Simulation summary

[r2SCAN meta-GGA] interstitial hydrogen in amorphous gallium zinc oxide (Ga:Zn = 1:1), charge state q = +1, hydroxyl with r(O–Ga) = 1.90 Å, r(O–Zn) = 2.14, 2.33 Å and r(H···O) = 1.73 Å to the next O (remark: a learned potential made the glass; this method's wavenumbers just missed their lab check): O-H stretching vibration wavenumber without anharmonic correction = 3219 cm-1, d_O-H = 0.989 Å, net atomic charge of H from Bader analysis = 0.61 e
[PBEsol on r2SCAN geometries] hexagonal tungsten carbide (P-6m2, no. 187), Ag diffusion via vacancies, W-site substitutional–vacancy pair, vacancy also on the W site (remark: the same calculation in r2SCAN missed its lab check): activation energy for diffusion with a frozen-in vacancy concentration = 2.93 eV
[r2SCAN+rVV10] TiO2:Ga (rutile, 2 Ga_Ti + 1 V_O in 8 f.u.), (110) film strained to lattice-match SnO2, minimum-energy configuration among those sampled, P1 space group (remark: not checked against measurements; for one orientation of the dopants): average length of the bonds to gallium = 1.924 Å, min. Ga bond length = 1.879 Å, Ga-site ECoN = 4.4, greatest distance of any Ga atom from its ideal site = 0.62 Å, average length of the bonds to titanium = 1.927 Å, min. Ti bond length = 1.754 Å
[DFT (PBEsol)] low-cristobalite SiO2(101) (single-silanol coverage: 4.9 nm⁻²), band of the Si-O stretch of OH bonded to Si (mixed with the bend of OH bonded to Si; motion of the slab's own bonds; the lower in wavenumber of 2 such; one mode per cell) at the reacting site after the step O-H* + MoOCl4 → O-MoOCl3* + HCl, supercell cross-section 1.6 nm² (remark: not checked against measurements; the product may have lower forms; less sure, as it couples to atoms that were held): surface-normal component of the infrared intensity per cell = 19 km/mol